Computed values

* Na8 O6 Pb1 (space group R-3, #148): r²SCAN conduction-band effective mass 0.39 m₀
* Cu6OF11 (space group Amm2): r²SCAN E_form -1.67 eV atom⁻¹
* Ca2 Ge3 Pt7 Sc1 (space group I-4m2, #119): r²SCAN calcium 3d density of states at the Fermi energy per eV per calcium atom 0.18, scandium 3d density of states at the Fermi energy per eV per scandium atom 0.20, platinum 5d density of states at the Fermi energy per eV per platinum atom 0.17, germanium 4s density of states at the Fermi energy per eV per germanium atom 0.049, germanium 4p density of states at the Fermi energy per eV per germanium atom 0.43
* F2 O9 Sr2 Ti4 (space group C2/m, #12): r²SCAN E_form -3.52 eV atom⁻¹